{"formula": "pyridine* on clean Ag(111)", "case": "molecularly adsorbed at 0.87 per nm²", "xc": "r²SCAN+rVV10", "shortest bond from adsorbate N to surface Ag [Å]": 2.37}
{"formula": "HfO2", "sg": "Pca21", "case": "La on Hf's site, charge 0, spin 1/2, about C1 symmetry, nucleus: Hf with 7 O at 2.04 to 2.25 Å, 3.13 Å from the atom with the most spin", "xc": "r²SCAN on HSE06 geometries", "remark": "a lower, rearranged state exists; the electron may be partly the host's own; the isotropic part lacks core polarization", "isotropic ¹⁷⁷Hf hyperfine coupling a [MHz]": -7.06, "axial ¹⁷⁷Hf hyperfine coupling b (A∥ = a + 2b) [MHz]": -0.31}
{"formula": "the gas-phase protolysis GeH3NH2 + NH3 → GeH2(NH2)2 + H2", "xc": "PBE0-D3(BJ)//ωB97X-D3(BJ)", "reaction enthalpy at 298 K [kJ/mol]": -0.3}
{"formula": "CaSi2", "sg": "R-3m, no. 166", "case": "site-exchange disorder, degree of long-range order η = 0.75, 1 for perfect order, 0 for a random alloy", "xc": "PBEsol", "remark": "the lattice partly rebuilt itself on relaxing", "density of states at the Fermi level [states/(eV atom)]": 0.28, "energy above the perfect crystal [eV/atom]": 0.166}